DFT results

- LiZnGa3As4 [I222]: HSEsol theoretical least direct gap 1.23 eV, theoretical band gap with spin-orbit coupling 1.13 eV, density 5.23 g/cm³, energy above competing phases 53 meV/atom
- ZrAgSb2 [Pmmn]: DFT (r2SCAN) volume 23 Å³/atom
- Li2Ni2Ga2Al [R-3m], (0001) face, spin polarisation off: DFT (r2SCAN) surface energy 0.7 J/m2
- CsGaAl2As2Te2 [P42/mmc], (001) surface: HSE06, as a correction to r2SCAN+rVV10 ionisation energy by HSE06 1.46 eV, electron affinity by HSE06 at the most stable face -0.18 eV
- Zn3MoN4 [I-42m]: hybrid DFT (HSE06) net moment 0.0 μB/atom
- K2MoO3(SO4) [Cc]: DFT (r2SCAN) net moment 0.0 μB/atom
- Gd3Mg2Si3O11N [F222]: DFT (r2SCAN) density 5.83 g/cm³, energy above competing phases 30 meV/atom, cohesive energy 6.46 eV/atom
- Na2MgSbBr [P4/nmm]: HSE06 with spin-orbit coupling theoretical band gap 1.6 eV
- In2Hf2Ta2N3 [P-3m1]: DFT (r2SCAN) density 12.55 g/cm³, energy above competing phases 134 meV/atom, cohesive energy 6.37 eV/atom, states at Fermi level 0.28 per eV per atom
- NiAlCrGeO6 [R3], (10-14) surface: r2SCAN+U (remark: may be polar) surface energy 1.7 J/m2
- Sb20S3F54 [P1]: hybrid DFT (HSE06) theoretical band gap 4.2 eV
- NbS2Cl2 [C2/m]: r2SCAN+D4 bulk modulus 27 GPa